Calculated properties

| Compound | System | Functional | Remark | Vertical ionization energy from occupied level 23 (counted from the HOMO, degenerate levels as one) [eV] |
|---|---|---|---|---|
| gaseous GeMe3(dmae) | name: (2-dimethylaminoethoxy)trimethylgermane | G0W0@ωB97X-D3(BJ)//ωB97X-D3(BJ) | not checked against measurements | 30.0 |